Simulation summary

Formula & Symmetry & Case & Method & Lowest ω$_{opt}$(Γ) (< 0 if imaginary) [cm^-1] \\
\hline
rhombohedral CuGaO$_2$ & R3m & - & MACE-MPA-0 (machine-learned potential) & 84.40 \\
BaCaSn2O6 & Amm2 & - & rigid-ion Morse (force field) & -33.36 \\
rhombohedral Al$_4$C$_3$ & R$\bar{3}$m & under biaxial strain of +1.5% in the (0001) plane & PET-MAD-S 1.6+D3(BJ) (machine-learned potential) & 174.4 \\
HgSnSeTe & R3m & - & SevenNet-l3i5 (machine-learned potential) & 14.22 \\